Simulation summary

According to r²SCAN, ThRu3C (Pm-3m) has a formation energy of -0.30 eV/atom.